r2SCAN+U gives NaPr2Cl6 (P42/m) a calculated density of 3.85 g/cm^3.